According to r2SCAN+rVV10, RbCd(NO3)Cl2 (space group P63/mmc) has a volume per atom of 21.5 Å³/atom.

According to r2SCANh, Ag16Zn8WSi7O32 (space group P1) has a volume per atom of 13.3 Å³/atom.

At the r²SCAN level, Dy3Co2In2 (space group Cmmm) shows a volume per atom of 22.4 Å³/atom.

At the r²SCAN level, ZrTi5N2 (space group P3m1) shows a volume per atom of 14.4 Å³/atom.